Calculated properties

Calculations on vanadium incorporated on the Si sublattice in 3C-SiC (space group F-43m, #216) (3C, charge state -1, total spin 1, close to Td) with r2SCAN on HSE06 geometries yield a net spin on all the C atoms of 0.03 electrons, a net spin on all the Si atoms of 0.21 electrons and a net spin on all the V atoms of 1.76 electrons.